{"formula": "zinc monoantimonide", "sg": "No. 14", "xc": "r²SCAN+rVV10", "elastic constant C11 [GPa]": 113, "elastic constant C12 [GPa]": 9.1, "elastic constant C13 [GPa]": 47.5, "elastic constant C22 [GPa]": 94.3, "elastic constant C23 [GPa]": 24.9, "elastic constant C33 [GPa]": 96.2}
{"formula": "HfTiRu2", "sg": "Fm-3m", "xc": "r²SCAN", "Im ε_inter at ħω = 3 eV": 28, "Im ε_inter at ħω = 5 eV": 16}
{"formula": "Rh2NiSc", "sg": "No. 123", "xc": "r²SCAN", "net magnetization [μB/atom]": 0.00}
{"formula": "PdRb2Br3F", "sg": "No. 38", "xc": "r²SCAN+rVV10", "F 2p orbital occupancy per atom": 5.7, "occupied F 2p band center relative to the valence band maximum [eV]": -3.70}
{"formula": "SnGaPt2", "sg": "No. 11", "xc": "r²SCAN", "E_form [eV atom⁻¹]": -0.65}
{"formula": "PbP2F12", "sg": "No. 115", "xc": "r²SCAN+rVV10", "VB1–VB2 splitting [eV]": 0.24}
{"formula": "CeNpO2Te", "sg": "I4mm", "xc": "r²SCAN", "absolute value of the spin moment μ_S at the Ce site (SOC included) [Bohr magnetons]": 0.91, "absolute value of the spin moment μ_S at the Np site (SOC included) [Bohr magnetons]": 3.16}
{"formula": "Y3Pd2Ag3", "sg": "P-62m", "xc": "r²SCAN", "E_form [eV atom⁻¹]": -0.58}